r2SCAN predicts that an O atom (bonded to 2 In and 1 Zn; to 2 In and 2 Zn without the defect; 3.41 Å from the defect) at an O vacancy holding two H (charge +2; as one H on metal and a hydroxyl; the missing O was bonded to 1 In, 1 Ga and 2 Zn; nearest metals Ga at 1.8 Å, Zn at 2.1 Å, In at 2.3 Å, Zn at 2.5 Å and Zn at 3.3 Å) in amorphous InGaZnO4 (cooled at 270 K/ps) (remark: such values missed their lab check; a learned potential made the glass) has a nuclear quadrupole coupling constant C_Q of ¹⁷O of 4.47 MHz and an EFG asymmetry parameter η of 0.44.